Simulation summary

With PBEsol, we obtain for a (11-20)-oriented surface of TaNiSi (space group R-3m) (t_film = 5.8 Å) a density of states within about 0.2 eV of the Fermi energy of 0.782 states/eV per atom.

With LDA, we obtain for a (110)-oriented surface of PtNi4Cu4 (space group I4/mmm) (t_film = 10.7 Å) a calculated bandgap of 0.00 eV.

Calculations on PdNiAuIn (space group Pmmm) with r2SCAN+rVV10 yield a density of states within about 0.4 eV of the Fermi energy of 0.404 states/eV per atom.

Calculations on a zinc-on-platinum substitution in Mg6PtIn2 (space group P31m) (1/6 substitution) with HSE12 yield a density of states within about 0.4 eV of the Fermi energy of 0.294 states/eV per atom.

With r2SCAN+rVV10, we obtain for TiMo3Te8 (space group Pmm2) an a-axis lattice constant of 3.576 Å, a lattice parameter b of 13.99 Å and a unit-cell parameter c of 6.238 Å.

With vdW-DF2, we obtain for a (101)-oriented surface of Pt5Zn4Ga (space group P4/mmm) (t_film = 5.6 Å) a density of states within about 0.2 eV of the Fermi energy of 0.302 states/eV per atom.

Calculations on a (110)-oriented surface of CoPt2 (space group I41/amd) (t_film = 8.0 Å) with PET-OMat-S (machine-learned potential) yield a γ_surf of 2.16 J/m^2.

Calculations on a (001)-oriented surface of Rh2Ga5 (space group C2/c) (t_film = 3.6 Å) with HSE06 (remark: doubtful: it includes the strain energy of another functional's geometry) yield a γ_surf of 1.25 J/m^2.

Calculations on Ta4W5 (space group P-3m1) with SOGGA (remark: doubtful: it includes the strain energy of another functional's geometry) yield an E_f of -0.10 eV atom⁻¹.

With r²SCAN, we obtain for Hf2Ti2VN5 (space group R-3m) (remark: doubtful: it includes the strain energy of another functional's geometry) an E_f of -1.78 eV atom⁻¹.

With MACE-MPA-0 (machine-learned potential), we obtain for Nb4Mo (space group I4/m) an elastic tensor component C44 of 0.90 GPa, a Voigt-Reuss-Hill Poisson ratio ν_VRH of 0.447, an aggregate compressional wave velocity VP of 4.979 km/s, an isotropic aggregate VS of 1.542 km/s and an elastic Debye temperature θD of 201.0 K.

With r2SCAN+D3(BJ)-ATM, we obtain for a phosphorus-on-oxygen substitution (3-fold site) in CsOsNO3 (space group Pnma) (1/12 substitution) a M_tot per cell of 1 Bohr magnetons and a max. atomic spin moment ms of 0.412 Bohr magnetons.